Computed values

tetragonal Zn2CuTa in P4mm, No. 99; r2SCAN+SOC; density of states within about 0.4 eV of the Fermi level: 0.382 states/eV per atom
hexagonal Ir (iridium) in P63/mmc, No. 194, (0001)-oriented surface, film 11.1 angstroms in thickness; r2SCAN; density of states within about 0.2 eV of the Fermi level: 1.164 states/eV per atom
tetragonal Ga2WNb5 in P-4m2, No. 115; LAK (remark: doubtful: it includes the strain energy of another functional's geometry); formation energy: -0.14 eV per atom
hexagonal Rh3Ir3Ti2 in P-6m2, No. 187, Mn-on-Ti substitution (site 2 of 2), 1 of 6 replaced; PET-OMat-S (machine-learned potential); substitution energy: 2.01 eV
rhombohedral MoHf4C3N2 in R-3m, No. 166, neutral C vacancy (next to 3 Hf and 3 Mo), 30 atoms per supercell; HSE06; density of states within about 0.4 eV of the Fermi level: 0.200 states/eV per atom
Na4MoN2O2 in P-1, F substituting for O (4-fold site), 1 in 8; PBEsol (remark: doubtful: differences from other cells or methods may come from unequal k-meshes, smearings or other settings); largest spin moment on one atom: 0.248 μB
(10-10) trigonal W2Nb surface in P-3m1, No. 164, film 11.7 angstroms in thickness; PBEsol; density of states within about 0.2 eV of the Fermi level: 0.634 states/eV per atom
monoclinic CuSO4 (copper sulfate) in P21/m, No. 11, free-standing 2D crystal, 1 ML; HISS (remark: not the ground state); ionization potential: 9.89 eV